First-principles data

Q: What does r²SCAN give for potassium triborate [Cc]?
A: The calculated band gap Eg is 5.29 eV.